{"formula": "Co1 Ge2 O6 Rb2", "sg": "No. 20", "xc": "DFT-r2SCAN", "magnetic moment [μB per atom]": 0.27}
{"formula": "Ce2Cl3Br3", "sg": "Pm", "case": "-1.2% uniaxial strain along [010]", "xc": "DFT-PBE", "magnetic moment [μB per atom]": 0.25}
{"formula": "Fe1 Mn1 Ni2 P2", "sg": "No. 31", "case": "+2% (001) biaxial strain, out-of-plane dimension fixed", "xc": "DFT-PBEsol", "magnetic moment [μB per atom]": 0.52}
{"formula": "hexagonal BaVSe₃", "sg": "No. 194", "case": "+2% (0001) biaxial strain, out-of-plane dimension fixed", "xc": "DFT-PBEsol", "remark": "doubtful: the k-mesh, or the interpolation on it, may be too coarse", "magnetic moment [μB per atom]": 0.16}
{"formula": "Br5 Cr2", "sg": "No. 15", "xc": "DFT-r2SCAN", "magnetic moment [μB per atom]": 1.00}
{"formula": "Hf2 Ni12 P7", "sg": "No. 174", "xc": "DFT-PBE", "magnetic moment [μB per atom]": 0.00}
{"formula": "Co1 Li2 Mn3 O8", "sg": "No. 160", "case": "under biaxial strain of +1% in the (0001) plane", "xc": "rSCAN", "magnetic moment [μB per atom]": 0.43}
{"formula": "Bi1 Fe1 O6 Sc2", "sg": "No. 8", "xc": "PBE+U", "magnetic moment [μB per atom]": 0.50}